Simulation summary

Formula	Space group	System	Theory	Result
(10-11)-oriented hexagonal LaMgCu2 surface	P6_3/mmc	Mg-terminated, with La beneath and, on the other side, La-terminated, with Cu beneath	r2SCAN meta-GGA	mean surface energy 1.17 J/m²; mean tensile surface stress averaged over directions 1.3 N/m
(0 1 1)-oriented orthorhombic Sc5Pd4Si6 surface	Immm	Pd-terminated, with Si beneath and, on the other side, ScSi-terminated, with Sc beneath	r2SCAN meta-GGA	mean surface energy 1.56 J/m²; mean tensile surface stress averaged over directions 0.9 N/m
Ti3Ru4Zn	R-3m	(10-11) surface, ending in Zn over Ru and, on the other side, ending in Ru over Ti, Ru, Ti, Ru and Ti	r2SCAN meta-GGA	mean surface energy 2.65 J/m²; mean tensile surface stress averaged over directions 2.1 N/m
(1 0 0)-oriented cubic Ba2PtHfO6 surface	Fm-3m	PtHfO4-terminated, with Ba2O2 beneath and, on the other side, Ba2O2-terminated, with PtHfO4 beneath	r2SCAN meta-GGA	mean surface energy 1.37 J/m²; filled surface states above valence top 0.85 eV; empty surface states below conduction bottom 0.93 eV; mean tensile surface stress averaged over directions 2.0 N/m